DFT results

binary-encounter-Bethe (BEB) theory on Hartree-Fock orbitals with an ωB97M-V threshold gives gaseous YCl3 (name: yttrium trichloride) (remark: not checked against measurements; Hartree-Fock's electronic state may differ from DFT's) an electron-impact ionization rate constant (Maxwellian EEDF, T_e = 2 eV) of 2.1e-16 m³/s, an electron-impact ionization rate constant (Maxwellian EEDF, T_e = 3 eV) of 2.2e-15 m³/s, an electron-impact ionization rate constant (Maxwellian EEDF, T_e = 5 eV) of 1.7e-14 m³/s and an electron-impact ionization rate constant (Maxwellian EEDF, T_e = 10 eV) of 9.2e-14 m³/s. binary-encounter-Bethe (BEB) theory on Hartree-Fock orbitals with an ωB97M-V threshold gives gaseous NiO2 (name: nickel dioxide) (remark: not checked against measurements; Hartree-Fock's electronic state may differ from DFT's; a ground state's spin is unsure) an electron-impact ionization rate constant (Maxwellian EEDF, T_e = 2 eV) of 4.4e-17 m³/s, an electron-impact ionization rate constant (Maxwellian EEDF, T_e = 3 eV) of 4.9e-16 m³/s, an electron-impact ionization rate constant (Maxwellian EEDF, T_e = 5 eV) of 4.1e-15 m³/s and an electron-impact ionization rate constant (Maxwellian EEDF, T_e = 10 eV) of 2.7e-14 m³/s.